Simulation summary

HSE06 predicts that the (010) surface of TaIr5 (space group Cmmm) (11.6 Å film) has a calculated band gap of 0.00 eV. LDA gives BiLa₂Mg₂OSb (space group Cmcm) a calculated band gap of 0.00 eV. PBEsol gives a (100) film of HfTiV2O8 (about 10 Å thick (on the ordered crystal's own axes), with S for the outermost O) a calculated band gap of 0.00 eV. PBEsol predicts that the (101) surface of LaNi4Zn2 (space group I4/mmm) (11.7 Å film) has a calculated band gap of 0.00 eV. HSE06 predicts that a (11-20) film of W2Al (about 13 Å thick ({110} on the underlying cubic axes), with Ge for the outermost Al) has a calculated band gap of 0.00 eV. HSE06 predicts that the Bi₂Ni₃Te₂ (110) surface (space group C2/m) (film thickness 11.3 Å) has a calculated band gap of 0.00 eV. r2SCAN predicts that the (0001) surface of CoPd (space group R-3m) (8.4 Å film) has a calculated band gap of 0.00 eV. As measured, bulk Pd0.5Co0.5 (alloy) has a band gap of 0 eV (metallic, no gap). HSE06 gives the (11-20) surface of Rh2CoAl (space group P3m1) (5.4 Å film) a calculated band gap of 0.00 eV. HSE06 gives the Ag₇Al (100) surface (space group I4/mmm) (film thickness 10.1 Å) a calculated band gap of 0.00 eV. optB88-vdW gives Bi₂O₆Pb (space group P3̄1m) a calculated band gap of 0.26 eV. In the lab, it shows an optical gap of 1.92 eV (PbSb2O6 type, diffuse reflectance). HSE06+D3(BJ) gives a sheet of TaSnSSe3 (space group Pm) (1 layer) a calculated band gap of 0.00 eV. AM05 predicts that the Ru₅Sc₄Zr (101) surface (space group P4/mmm) (film thickness 12.5 Å) has a calculated band gap of 0.00 eV.